monoclinic Co4SiGe3 (010) (Cm, #8), t_film = 5.5 Å | SevenNet-l3i5 (machine-learned potential) | E_surf: 1.46 J/m²
orthorhombic KNaLi2Te2 (110) (Pmma, #51), t_film = 4.6 Å | PBE+D3(BJ) (remark: doubtful: it includes the strain energy of another functional's geometry) | E_surf: 0.45 J/m²
rhombohedral CaGa2As2 (11-20) (R-3m, #166), t_film = 6.1 Å | MACE-MPA-0 (machine-learned potential) | E_surf: 0.66 J/m²
trigonal TaWC (11-20) (P3m1, #156), t_film = 9.2 Å | PBE (remark: doubtful: it includes the strain energy of another functional's geometry) | E_surf: 3.61 J/m²
tetragonal BaSrBi (100) (I4/mmm, #139), t_film = 10.2 Å | PET-MAD-S 1.6 (machine-learned potential) | E_surf: 0.39 J/m²
rocksalt YN (110) (Fm-3m, #225), t_film = 6.9 Å | PET-OMAD-S (machine-learned potential) | E_surf: 2.16 J/m²
baddeleyite-type TiO2 (010) (P21/c, #14), t_film = 9.7 Å | PET-OMAD-S (machine-learned potential) | E_surf: 2.20 J/m² [experiment: TiO2 (rutile, P42/mnm): mean surface energy = 2.2 J/m² (anhydrous surface)]
WC-type NbN (11-20), t_film = 8.9 Å | WC (remark: doubtful: it includes the strain energy of another functional's geometry) | E_surf: 3.17 J/m²
rock-salt BaO (Fm-3m), (001) surface, 8.4 Å film | RPBE | E_surf: 0.28 J/m²
HfZr2CN2 (Imm2), (010) surface, 4.6 Å film | PBEsol | E_surf: 1.82 J/m²
AlB2-type ZrB2 (11-20) (P6/mmm, #191), t_film = 4.7 Å | RPBE (remark: doubtful: it includes the strain energy of another functional's geometry) | E_surf: 3.24 J/m²
L12-ordered Fe3Pd (111), t_film = 8.5 Å | r²SCAN+rVV10 (remark: doubtful: it includes the strain energy of another functional's geometry) | E_surf: 2.33 J/m²